Calculated properties

Compound	Symmetry	Case	Functional	Calculated band gap [eV]
AlBP₂	R3m, #160	on the lattice of AlBAs2	DFT (r2SCAN)	1.36